* Si–Co–Si-terminated CoSi<sub>2</sub>(111) dosed from the pristine state to 16.4 adsorbed O per nm², in-plane supercell area: 1.10 nm2: r²SCAN+rVV10 (remark: a rebuilt layer, which a real surface needn't reach; the slab may be too thin) back bonds broken per computational cell 34
* Ge(111), with one H on each top Ge atom, after replacing 0.8 H per nm² by Br, 1.25 nm² cell: r²SCAN+rVV10 back bonds broken per computational cell 0
* reconstructed α-cristobalite SiO<sub>2</sub>(101) with NH<sub>2</sub>, after adsorbing 1.2 HF per nm², in-plane supercell area: 1.63 nm2: r²SCAN+rVV10 (remark: the surface is metastable, as it has a lower form) back bonds broken per computational cell 0
* initially clean Ru(10-10) after adsorption of 17.4 F atoms per nm², in-plane supercell area: 0.92 nm2: r²SCAN+rVV10 (remark: a rebuilt layer, which a real surface needn't reach; its electronic state is in doubt; r2SCAN+rVV10's magnetism here may be an artefact) back bonds broken per computational cell 8